First-principles data

compound & symmetry & method & calculated lowest direct band-to-band transition energy minus band gap in DD-RSH-CAM [eV] \\
\hline
AlP & Pm-3n & DD-RSH-CAM & 0.12 \\
Sn3O4F4 & C2/c & DD-RSH-CAM with spin-orbit coupling & 0.00 \\
cristobalite-type PON & I212121 & DD-RSH-CAM & 0.64 \\
Li2PbGeS3 & R3m & DD-RSH-CAM with spin-orbit coupling & 0.00 \\
LiSr2Nb5O10 & Cmc21 & DD-RSH-CAM with spin-orbit coupling & 0.35 \\
MgZnS2 & Pna21 & DD-RSH-CAM with spin-orbit coupling & 0.00 \\
GaAl2N3 & Cc & DD-RSH-CAM with spin-orbit coupling & 0.00 \\
BaLu2Hf4S12 & Cmcm & DD-RSH-CAM with spin-orbit coupling & 0.48 \\
CsGaSe2 & C2/c & DD-RSH-CAM with spin-orbit coupling & 0.03 \\
Tl3PO4 & P63 & DD-RSH-CAM with spin-orbit coupling & 0.41 \\
KTaSe3 & Pnma & DD-RSH-CAM with spin-orbit coupling & 0.19 \\
K6CdAs2Se & R-3m & DD-RSH-CAM with spin-orbit coupling & 0.01 \\
AgAlSiTe4 & I-4 & DD-RSH-CAM with spin-orbit coupling & 0.74 \\
Li2Ba2AgAsTe2 & P-3m1 & DD-RSH-CAM with spin-orbit coupling & 0.10 \\
enargite-type Cu3PS4 & - & DD-RSH-CAM with spin-orbit coupling & 0.16 \\
Cs2BeSiTe4 & C2 & DD-RSH-CAM with spin-orbit coupling & 0.11 \\
GaAlSb2 & I-42d & DD-RSH-CAM with spin-orbit coupling & 0.16 \\